Computed values

r²SCAN+rVV10 predicts that BaBr8Li2Th (P2/m) has an electric field gradient V_zz at Li of -0.037 ×10²¹ V/m², an asymmetry parameter η of the Li EFG tensor of 0.99, an absolute value of the nuclear quadrupole coupling constant of lithium of 0.035 MHz, a position of the highest-frequency peak in the lithium NQR spectrum of 0.020 MHz, an electric field gradient V_zz at Ba of 8.54 ×10²¹ V/m² and an asymmetry parameter η of the Ba EFG tensor of 0.87.
r2SCAN gives CaEuF8Na2 (I-4m2) an electric field gradient V_zz at Ca of 0.95 ×10²¹ V/m², an asymmetry parameter η of the Ca EFG tensor of 0.12, an absolute value of the nuclear quadrupole coupling constant of calcium of 0.940 MHz, a position of the highest-frequency peak in the calcium NQR spectrum of 0.201 MHz, an electric field gradient V_zz at F of 7.73 ×10²¹ V/m² and an asymmetry parameter η of the F EFG tensor of 0.14.
r²SCAN+rVV10 predicts that Ba4I3Si (P2/c) has an electric field gradient V_zz at Si of 0.37 ×10²¹ V/m² and an asymmetry parameter η of the Si EFG tensor of 0.79.
r2SCAN predicts that antiperovskite CInSc3 (Pm-3m) has an electric field gradient V_zz at Sc of -10.1 ×10²¹ V/m², an asymmetry parameter η of the Sc EFG tensor of 0.00, an absolute value of the nuclear quadrupole coupling constant of scandium of 53.7 MHz, a position of the highest-frequency peak in the scandium NQR spectrum of 11.5 MHz, an electric field gradient V_zz at In of 0.00 ×10²¹ V/m² and an electric field gradient V_zz at C of 0.00 ×10²¹ V/m².
r²SCAN+rVV10 gives Bi2CsGaRb2 (Ibam) an electric field gradient V_zz at Bi of -57.7 ×10²¹ V/m², an asymmetry parameter η of the Bi EFG tensor of 0.43, an absolute value of the nuclear quadrupole coupling constant of bismuth of 589 MHz and a position of the highest-frequency peak in the bismuth NQR spectrum of 96.6 MHz.
r2SCAN predicts that Al7CuSr2 (P-4m2) has an electric field gradient V_zz at Sr of 1.62 ×10²¹ V/m², an asymmetry parameter η of the Sr EFG tensor of 0.87, an absolute value of the nuclear quadrupole coupling constant of strontium of 11.9 MHz, a position of the highest-frequency peak in the strontium NQR spectrum of 1.86 MHz, an electric field gradient V_zz at Cu of -1.92 ×10²¹ V/m² and an asymmetry parameter η of the Cu EFG tensor of 0.00.
r²SCAN+rVV10 predicts that Ba2CuNpS5 (Cmc21) has an electric field gradient V_zz at Cu of -1.99 ×10²¹ V/m², an asymmetry parameter η of the Cu EFG tensor of 0.54, an absolute value of the nuclear quadrupole coupling constant of copper of 10.6 MHz and a position of the highest-frequency peak in the copper NQR spectrum of 5.55 MHz.
r2SCAN gives Cu2GaSc3 (P4/mmm) an electric field gradient V_zz at Cu of 0.94 ×10²¹ V/m², an asymmetry parameter η of the Cu EFG tensor of 0.00, an absolute value of the nuclear quadrupole coupling constant of copper of 4.97 MHz, a position of the highest-frequency peak in the copper NQR spectrum of 2.49 MHz, an electric field gradient V_zz at Ga of -3.37 ×10²¹ V/m² and an asymmetry parameter η of the Ga EFG tensor of 0.00.